Calculated properties

SrMgSnP₂O₈ (P-1)
functional: r2SCAN meta-GGA
electron occupation of the 2p subshell per oxygen atom: 5.1
barycentre of the filled part of the O 2p band referenced to the valence band edge Ev: -3.47 eV

SnMg₂S (R-3m)
functional: r2SCAN meta-GGA
N(EF) including spin-orbit coupling: 0.12 per eV per atom

PaTh₃Se₄ (I4/mmm)
functional: r2SCAN+rVV10
electron occupation of the 6d subshell per thorium atom: 2.8
electron occupation of the 5f subshell per thorium atom: 0.7
Th 5f-band center vs. EF (occupied states): -1.96 eV
electron occupation of the 6d subshell per protactinium atom: 2.9
electron occupation of the 5f subshell per protactinium atom: 1.9
Pa 5f-band center vs. EF (occupied states): -0.91 eV

Mo₆TlO₁₇ (P-3m1)
functional: r2SCAN+U
ΔHf: -1.89 eV atom⁻¹

ScBaO₂F (P4/mmm)
functional: r2SCAN meta-GGA
electron eff. mass (ab plane): 0.97 m₀
electron effective mass along the c axis: 0.80 m₀

AcBeNpN3 (P21/m)
functional: r2SCAN meta-GGA
magnitude of ms(Np) with SOC: 2.37 μB

NpPb₂O₅ (Immm)
functional: r2SCAN+U
magnetic moment per atom: 0.00 μ_B/atom

Pt₄Pd₂V (C2/m)
functional: r2SCAN meta-GGA
Vzz(V): 0.95 ×10²¹ V/m²
asymmetry parameter of the electric field gradient at V: 0.46
V quadrupolar coupling constant CQ (absolute value): 1.20 MHz
position of the highest-frequency peak in the vanadium NQR spectrum: 0.251 MHz
Vzz(Pd): 3.63 ×10²¹ V/m²
asymmetry parameter of the electric field gradient at Pd: 0.75

Mg2CoH4 (Cmcm)
functional: r2SCAN meta-GGA
energy above the convex hull: 37 meV atom⁻¹
E_coh per atom: 2.74 eV atom⁻¹
D_calc: 2.88 g/cm³

TiRhZn6 (P-6m2)
functional: r2SCAN meta-GGA
remark: metallic, and in good metals electrons carry most of the heat
K/μ: 2.70
longitudinal sound velocity vL: 4.88 km s⁻¹
shear sound velocity: 2.43 km s⁻¹
mean sound velocity vm: 2.73 km s⁻¹
Debye temperature (ΘD): 337 K
minimum lattice thermal conductivity κ_min: 0.93 W m⁻¹ K⁻¹

InCrVC (P-3m1)
functional: r2SCAN meta-GGA
worst-axis resistivity scaling figure of merit ρ0 × λ: 234 ×10⁻¹⁶ Ω m²

IrFe₂Ti (F-43m)
functional: r2SCAN meta-GGA
Drude plasma frequency: 3.07 eV
rms Fermi velocity ⟨v_F²⟩^(1/2): 3.90 ×10⁵ m/s
λ × ρ0: 24.0 ×10⁻¹⁶ Ω m²
degree of spin polarization of the current: 68 %

double perovskite CeNaCs₂Cl₆
functional: r2SCAN+U
magnetic moment on the cerium atom: 0.99 μB

BaAs₂ (P2₁/c)
functional: HSE06 hybrid DFT
computed minimum direct band gap: 1.03 eV
computed E_gap with SO coupling: 0.91 eV

Cu(O2)F (C2221)
functional: r2SCAN+rVV10
Drude plasma frequency: 1.12 eV
rms Fermi velocity ⟨v_F²⟩^(1/2): 2.03 ×10⁵ m/s
λ × ρ0: 83.2 ×10⁻¹⁶ Ω m²
smallest intraband plasma frequency: 1.01 eV
ωp,max: 1.21 eV
ρλ product along the best axis: 64.5 ×10⁻¹⁶ Ω m²

Nb₂CrSe₄ (C2/m)
functional: r2SCAN meta-GGA
interband ε2 at 3 eV: 11
interband ε2 at 5 eV: 11

MgAgCd2 (Pmmn)
functional: r2SCAN meta-GGA
ΔHf: -0.12 eV atom⁻¹

Sc₄YS₆ (Cmcm)
functional: r2SCAN meta-GGA
average Y Bader charge: 2.01 e
average Sc Bader charge: 1.70 e
average S Bader charge: -1.47 e

Pt₃IrMg₄ (P4/mmm)
functional: r2SCAN meta-GGA
electron occupation of the 5d subshell per iridium atom: 8.6
Ir 5d-band center vs. EF (occupied states): -1.98 eV
electron occupation of the 5d subshell per platinum atom: 9.4
Pt 5d-band center vs. EF (occupied states): -3.32 eV

PbGe₂Br₆ (C2/m)
functional: r2SCAN + SOC
valence-band spin splitting Δv: 0.00 meV
α (VB spin splitting): 0.00 eV Å
magnitude of the conduction-band spin splitting: 0.00 meV
spin-splitting parameter α of the conduction band: 0.00 eV Å

ThZnBa₂Te₅ (Cmc2₁)
functional: r2SCAN+rVV10
barycentre of the filled part of the Th 5f band referenced to the valence band edge Ev: -1.25 eV
electron occupation of the 5s subshell per tellurium atom: 1.8
barycentre of the filled part of the Te 5s band referenced to the valence band edge Ev: -10.26 eV
electron occupation of the 5p subshell per tellurium atom: 4.9
barycentre of the filled part of the Te 5p band referenced to the valence band edge Ev: -1.79 eV

KPu2O7 (Pm)
functional: r2SCAN+U
nearest-neighbour Pu–O distance: 1.77 Å
nearest-neighbour K–O distance: 2.75 Å

TiScRbBr₆ (C2/c)
functional: r2SCAN+U+rVV10
ΔHf: -1.79 eV atom⁻¹

MnKPO₃F₃ (P2₁/c)
functional: r2SCAN+U
magnetic moment per atom: 0.44 μ_B/atom